First-principles data

| Formula | Theory | Remark | Defect segregation energy with respect to bulk Al3Sc (negative = bound) [eV] |
|---|---|---|---|
| diffusion of the pair of substitutional Mg and a vacancy on Al sites along the Σ5 (210)[001] symmetric tilt grain boundary in L12 Al3Sc | DFT (PBEsol) | not checked against measurements | -1.13 |